DFT results

- a single Si adatom on Os(0001): r2SCAN+rVV10 nearest-neighbour distance to Os at the preferred adsorption site 2.39 Å, adatom height at the lowest-energy site, relative to the outermost atom of the clean surface 1.74 Å, Bader charge at the lowest-energy site 0.74 e, adatom local spin magnetic moment, magnitude, by Hirshfeld analysis at the energetically most favourable site 0.00 μB, energy of the hcp hollow relative to the fcc hollow -0.363 eV